Simulation summary

| crystal | symmetry | method | E_f [eV atom⁻¹] |
|---|---|---|---|
| Sr3MgGe2O8 | P-3m1 | r²SCAN | -2.7 |
| Hf3NiPt2Al3 | P-62m | r²SCAN | -1.0 |
| Sr2(Se2O5)(SeO3) | P-1 | r²SCAN | -1.8 |
| Mg5Au2Zn | Pbam | r²SCAN | -0.4 |
| Ni4ZnSn | C2/m | r²SCAN | -0.1 |
| Mg2Pt4Ga3 | Cmce | r²SCAN | -0.8 |
| Ta3VMo8 | Immm | r²SCAN | -0.2 |
| YMgCu10 | Pmmm | r²SCAN | -0.1 |
| Mg5Ag6Ga | Immm | r²SCAN | -0.2 |
| NdSe2 | P21/c | r2SCAN+rVV10 | -1.9 |
| Hf2IrSi2 | P4/mbm | r²SCAN | -1.0 |
| FeThF6 | I4/mmm | r2SCAN+U | -3.6 |
| SnMo6Te6 | C2/m | r2SCAN+rVV10 | -0.2 |
| ScRuH | Pmma | r²SCAN | -0.6 |
| Ti2TaNbC4 | P2/m | r²SCAN | -0.9 |
| Nb3MoMn8 | P1 | r²SCAN | 0.0 |
| Cs2PbCl2F2 | I4/mmm | r2SCAN+rVV10 | -2.4 |
| Eu3Ti2O5 | Immm | r2SCAN+U | -3.0 |
| Hf2Zr2Ti3 | C2/m | r²SCAN | 0.1 |
| RhGa4Al | I4/mcm | r²SCAN | -0.4 |
| AgZn6Ga | R-3 | r²SCAN | 0.0 |
| Cs2RbCd2F7 | I4/mmm | r²SCAN | -2.8 |
| ZrTi2Sn | Cmcm | r²SCAN | -0.4 |
| Sc8C3P2 | C2/m | r²SCAN | -0.8 |